Calculated properties

compound & space group & case & method & remark & result \\
\hline
CaPdAuGa2 & P4/nmm & - & r2SCAN+rVV10 & - & volume per atom 19 Å^3/atom \\
Bi2Fe4SO8 & Pm & dopants close together & SevenNet-0 (machine-learned potential) & not the ground state & binding energy Eb of the defect pair (negative for attraction) 0.270 eV \\
LaRh2Pt3 & Cmmm & - & GGA-PBEsol & - & bulk modulus B0 201 GPa \\
GaB2P3 & P3m1 & neutral V(P) defect (site 5 of 6), 48-atom simulation cell & HSE & - & calculated largest spacing between adjacent energy levels near the Fermi level 0.264 eV; calculated E_LUMO − E_HOMO 0.000 eV \\
Sr3MgIn2(110) & P4/mmm & thickness t = 11.5 Å & N12 & - & work function φ 2.6 eV \\
BeHg5Te6 & Cm & (010) surface, 6.7 Å film & HSE & - & electron affinity χ 3.7 eV \\
HfNbO4 & P-421m & F substituting for O (next to 2 Hf and 1 Nb), 1 in 16 & HSE & doubtful: the run may have ended in a false, metastable or unconverged electronic or spin state & mean density of states in a window of roughly ±0.4 eV centred on EF 0.157 states/eV per atom \\
1T-SiTe2 & P-3m1 & - & rVV10 & doubtful & mean density of states in a window of roughly ±0.4 eV centred on EF 0.514 states/eV per atom \\
AgLiCdSiSeS3 & P1 & - & r²SCAN & doubtful & harmonic mean of the directional hole effective masses 0.996 m0 \\
Nb5Se4 & I4/m & - & TASK & - & mean density of states in a window of roughly ±0.4 eV centred on EF 0.484 states/eV per atom \\
InAl2As3(010) & Cc & thickness t = 18.5 Å & optB86b-vdW & doubtful: it includes the strain energy of another functional's geometry & specific surface energy 0.8 J m-2 \\
Li2MgGeTe4 & I-4 & I substituting for Te, 1 in 16 & GGA-PBEsol & doubtful & total magnetization of the cell 0.078 Bohr magnetons; largest atomic spin magnetic moment 0.014 Bohr magnetons \\